Calculations on BaPt₂As in I4̄2d with PET-OMat-S (machine-learned potential) yield a volume of 28.6 Å³ per atom.

With r²SCAN, we obtain for elpasolite Cs₂LiLuCl₆ a volume of 28.2 Å³ per atom.